Simulation summary

gas-phase dissociative ionization e⁻ + MoOCl(NMe2) → MoO(NMe2) + Cl⁺ + 2 e⁻ / PBE0-D3(BJ)//ωB97X-D3(BJ) (remark: not checked against measurements; a ground state's spin is unsure) / thermochemical threshold energy at 0 K 17.39 eV
gas-phase dissociative ionization e⁻ + YCl2(SMe) → YCl(SMe)⁺ + Cl + 2 e⁻ / CCSD(T)//ωB97X-D3(BJ) (remark: not checked against measurements) / thermochemical threshold energy at 0 K 11.55 eV
gas-phase ion-pair formation e⁻ + InEt → In⁺ + C2H5⁻ + e⁻ / B2GP-PLYP-D3(BJ)//ωB97X-D3(BJ) (remark: not checked against measurements) / thermochemical threshold energy at 0 K 8.01 eV
the gas-phase ion-pair formation e⁻ + Si(tBu)Cl3 → Si(tBu)Cl2⁺ + Cl⁻ + e⁻ / r2SCAN-D4//ωB97X-D3(BJ) (remark: not checked against measurements) / thermochemical threshold energy at 0 K 8.19 eV
gas-phase dissociative electron attachment e⁻ + GaPhCl2 → GaPhCl + Cl⁻ / ωB97M-V//ωB97X-D3(BJ) (remark: not checked against measurements) / thermochemical threshold energy at 0 K 0.83 eV
gas-phase electron-impact dissociative ionization RuCl(OH) + e⁻ → OH⁺ + RuCl + 2e⁻ / r2SCAN-D4//ωB97X-D3(BJ) (remark: not checked against measurements) / thermochemical threshold energy at 0 K 16.96 eV
gas-phase dissociative ionization e⁻ + MoCl(PMe3) → MoCl + PMe3⁺ + 2 e⁻ / PBE0-D3(BJ)//ωB97X-D3(BJ) (remark: not checked against measurements) / thermochemical threshold energy at 0 K 9.33 eV
ionizing collision of an electron with a free GaHI molecule producing GaH + I⁺ + 2e / ωB97M-V//ωB97X-D3(BJ) (remark: not checked against measurements) / thermochemical threshold energy at 0 K 11.90 eV
ionizing collision of an electron with a free TiCl2I molecule producing TiCl2 + I⁺ + 2e / PBE0-D3(BJ)//ωB97X-D3(BJ) (remark: not checked against measurements; includes a large, rough spin-orbit shift) / thermochemical threshold energy at 0 K 13.40 eV
gas-phase ion-pair formation e⁻ + AuMe(C2H4) → Au(C2H4)⁺ + CH3⁻ + e⁻ / PBE0-D3(BJ)//ωB97X-D3(BJ) (remark: not checked against measurements) / thermochemical threshold energy at 0 K 10.09 eV
gas-phase ion-pair formation e⁻ + n-C3F7 → C2F5⁺ + CF2⁻ + e⁻, parent molecule: heptafluoropropyl radical / ωB97M-V//ωB97X-D3(BJ) (remark: not checked against measurements) / thermochemical threshold energy at 0 K 11.21 eV
gas-phase electron-impact dissociative ionization e + WOBr3 → WBr3⁺ + O + 2e / PBE0-D3(BJ)//ωB97X-D3(BJ) (remark: not checked against measurements; a ground state's spin is unsure) / thermochemical threshold energy at 0 K 14.84 eV
gas-phase dissociative attachment (e + Ta(NH2)5 → NH2 + Ta(NH2)4⁻) / r2SCAN-D4//ωB97X-D3(BJ) (remark: not checked against measurements) / thermochemical threshold energy at 0 K 3.87 eV
gas-phase dissociative electron attachment e⁻ + PO(OMe)2 → P(OMe)2⁻ + O / PBE0-D3(BJ)//ωB97X-D3(BJ) (remark: not checked against measurements) / thermochemical threshold energy at 0 K 4.84 eV
ionizing collision of an electron with a free AlClI molecule producing AlI + Cl⁺ + 2e / PBE0-D3(BJ)//ωB97X-D3(BJ) (remark: not checked against measurements) / thermochemical threshold energy at 0 K 16.16 eV
electron-impact dissociative attachment of ZrH2F gas forming ZrHF and H⁻ / B2GP-PLYP-D3(BJ)//ωB97X-D3(BJ) (remark: not checked against measurements) / thermochemical threshold energy at 0 K 2.61 eV
gas-phase dissociative ionization e⁻ + InMeCl2 → InMeCl + Cl⁺ + 2 e⁻ / r2SCAN-D4//ωB97X-D3(BJ) (remark: not checked against measurements) / thermochemical threshold energy at 0 K 16.90 eV
gas-phase dissociative ionization e⁻ + NiH(dmap) → NiH⁺ + dmap + 2 e⁻, dmap: 1-dimethylamino-2-propoxo / ωB97M-V//ωB97X-D3(BJ) (remark: not checked against measurements) / thermochemical threshold energy at 0 K 12.20 eV
gas-phase negative ion formation via e⁻ + MoCl5(NCO) → MoCl4(NCO)⁻ + Cl / B2GP-PLYP-D3(BJ)//ωB97X-D3(BJ) (remark: not checked against measurements) / thermochemical threshold energy at 0 K -2.25 eV
electron-impact fragmentation of GeCl3(NCO) gas into the cation GeCl2(NCO)⁺ and the atomic anion Cl⁻ / B2GP-PLYP-D3(BJ)//ωB97X-D3(BJ) (remark: not checked against measurements) / thermochemical threshold energy at 0 K 8.64 eV
electron-impact fragmentation of HfOCl2 gas into the cation HfCl2⁺ and the atomic anion O⁻ / r2SCAN-D4//ωB97X-D3(BJ) (remark: not checked against measurements) / thermochemical threshold energy at 0 K 13.31 eV
gas-phase dissociative ionization e⁻ + ReO2(NMe2) → ReO(NMe2) + O⁺ + 2 e⁻ / PBE0-D3(BJ)//ωB97X-D3(BJ) (remark: not checked against measurements) / thermochemical threshold energy at 0 K 20.97 eV
electron-impact dissociative attachment of SOI2 gas forming SI2 and O⁻ / B2GP-PLYP-D3(BJ)//ωB97X-D3(BJ) (remark: not checked against measurements) / thermochemical threshold energy at 0 K 2.45 eV
gas-phase electron-impact dissociative ionization Ru(OH)3 + e⁻ → OH⁺ + Ru(OH)2 + 2e⁻ / ωB97M-V//ωB97X-D3(BJ) (remark: not checked against measurements) / thermochemical threshold energy at 0 K 16.02 eV
gas-phase ion-pair formation e⁻ + SiH3(NEt2) → SiH3⁻ + NEt2⁺ (rearranged) + e⁻ / PBE0-D3(BJ)//ωB97X-D3(BJ) (remark: not checked against measurements) / thermochemical threshold energy at 0 K 7.40 eV
gas-phase dissociative electron attachment e⁻ + SiH(OEt)2 → Si(OEt)2⁻ + H / CCSD(T)//ωB97X-D3(BJ) (remark: not checked against measurements) / thermochemical threshold energy at 0 K 1.91 eV
gas-phase dissociative ionization e⁻ + InMe(OSiMe3) → In(OSiMe3) + CH3⁺ + 2 e⁻ / B2GP-PLYP-D3(BJ)//ωB97X-D3(BJ) (remark: not checked against measurements) / thermochemical threshold energy at 0 K 10.23 eV
gas-phase dissociative ionization e⁻ + IrMe(CO) → IrMe⁺ + CO + 2 e⁻ / ωB97M-V//ωB97X-D3(BJ) (remark: not checked against measurements; unsure, as CCSD(T) disagrees; includes a large, rough spin-orbit shift) / thermochemical threshold energy at 0 K 10.18 eV
Ni(CO)3⁺ + CO + 2e⁻ channel in electron ionization of gas-phase Ni(CO)4 / CCSD(T)//ωB97X-D3(BJ) (remark: not checked against measurements; a large triples correction) / thermochemical threshold energy at 0 K 9.50 eV
gas-phase ion-pair formation e⁻ + GeCl3(OPh) → GeCl2(OPh)⁺ + Cl⁻ + e⁻ / B2GP-PLYP-D3(BJ)//ωB97X-D3(BJ) (remark: not checked against measurements) / thermochemical threshold energy at 0 K 8.26 eV
gas-phase dissociative ionization e⁻ + B(tBu)Cl2 → BCl2⁺ + tBu + 2 e⁻ / PBE0-D3(BJ)//ωB97X-D3(BJ) (remark: not checked against measurements) / thermochemical threshold energy at 0 K 11.34 eV
breakup of a free Mo(OH) molecule into atomic molybdenum and OH⁻ on electron capture / B2GP-PLYP-D3(BJ)//ωB97X-D3(BJ) (remark: not checked against measurements) / thermochemical threshold energy at 0 K 1.91 eV